r2SCAN+rVV10 gives tricarbonyl(1,3-cyclohexadiene)ruthenium adsorbed on bare Cu(111) (coverage 1.14 per nm², intact) (remark: at best metastable, as a reacted form is lower in r2SCAN+rVV10) a shortest bond length between an C atom of the adsorbate and an Cu atom of the surface of 1.94 Å, a largest Δr(Ru–C) upon adsorption of 0.236 Å, a maximum adsorption-induced C–C bond length change of -0.042 Å and a largest Δr(C–O) upon adsorption of 0.028 Å.
r2SCAN + SOC predicts that Ga3Ni2 (P-3m1, No. 164) (r2SCAN lattice parameters and atomic positions) has an average carrier speed at the Fermi level of 8.29 ×10⁵ m/s.
rev-vdW-DF2//r2SCAN+rVV10 gives HBr on amorphous Si2N2O with 1.7 NH2/nm², 3.4 OH/nm² and 3.4 NH/nm² (molecularly adsorbed at 0.85 per nm²) (remark: not checked against measurements; one small patch, and a learned potential made the glass; the surface is metastable, as it has a lower form; at best metastable, as a reacted form is lower in r2SCAN+rVV10) an adsorption energy (negative if bound) of -0.46 eV.
scalar-relativistic r2SCAN predicts that an isolated pair of neutral Zn and Os atoms (lowest electronic state found, positive if the Os end is positive) has a dipole moment μ at an interatomic distance of 2.4 Å of 0.12 D.